Simulation summary

| crystal | symmetry | functional | result |
|---|---|---|---|
| tetragonal CsRbHfCl4Br2 | #119 | hybrid DFT (HSE06) | density ρ 3.768 g/cm3; avg. NN distance rNN 2.788 angstrom; lattice constant a 7.580 angstrom; unit cell dimension c 10.71 angstrom; average bond length from Rb to its 12 closest atoms 3.794 angstrom; average bond length from Cs to its 12 closest atoms 3.794 angstrom |
| trigonal LiTlHfF6 | #149 | DFT (r2SCAN) | E_f -3.41 eV/atom |